Calculated properties

MACE-MPA-0 (machine-learned potential) predicts that ordered W0.5Mo0.5Ge0.75Si1.25 (space group Amm2, no. 38) has a lowest optical phonon frequency at Γ (imaginary shown as negative) of 96.58 cm⁻¹.
HSE06@PBE predicts that ZnSnO2 (space group P4/nmm, no. 129) has a calculated energy gap of 1.90 eV.